an isolated pair of neutral F and Bi atoms, lowest electronic state found, head-on collision, by centre-of-mass energy by scalar-relativistic LDA (remark: not checked against measurements) => distance of closest approach (at 300 eV) 0.747 Å, distance of closest approach (at 1000 eV) 0.526 Å, distance of closest approach (at 3000 eV) 0.357 Å
dissociative electron attachment to gas-phase GaHCl yielding GaCl⁻ + H by CCSD(T)//ωB97X-D3(BJ) (remark: not checked against measurements) => thermochemical threshold energy at 0 K 0.74 eV
CHNC* → CH* + CN* on Co/Si-terminated CoSi(100) by RPBE//rev-vdW-DF2 => activation barrier from the adsorbed reactant 0.92 eV
interstitial oxygen in amorphous InGaZnO4 quenched at 3 K/ps, at a site where it rests at charge 0 as a peroxide ion, with O bonded to Zn at 1.97 Å, Ga at 2.11 Å, In at 2.29 Å, and O bonded to Zn at 2.08 Å, Zn at 2.14 Å, Fermi level at the conduction band minimum, against ½O2 by r2SCAN meta-GGA (remark: a learned potential made the glass; not checked against measurements, and a related check on crystals missed; one site in one model; includes a lasting rearrangement of the glass) => formation energy (charge 0) 0.92 eV